Computed values

r2SCAN+U gives miguelromeroite (Mn5(HAsO4)2(AsO4)2·4H2O) a valence-band separation Ev1 − Ev2 within the VBM spin channel of 0.00 eV and an energy distance to the opposite-spin VBM of 0.35 eV.